Simulation summary

Si (space group Fd-3m), ordered alloy with As on 1 of 8 Si sites, neutral Si7As cell of symmetry P-43m, in shear on (111) along [11-2], other stresses relaxed
functional: r²SCAN
length of the most stretched Si–Si bond at 17.5% shear strain: 2.379 Å
length of the most stretched Si–Si bond at 21% shear strain: 2.388 Å
length of the most stretched Si–Si bond at 24.5% shear strain: 2.396 Å
length of the most stretched Si–Si bond at 28% shear strain: 2.404 Å
length of the most stretched Si–Si bond at 31.5% shear strain: 2.413 Å
length of the most stretched Si–Si bond at 35% shear strain: 2.423 Å